formula  theory  remark  highest occupied eigenvalue relative to the bulk VBM [eV]  lowest unoccupied level relative to the bulk CBM [eV]
Σ61 (650)[001] symmetric tilt grain boundary in diamond-cubic Si  PBEsol  from thin grains and few k-points, so it can be tenths of an eV off; may depend on the cell's size  0.09  -0.02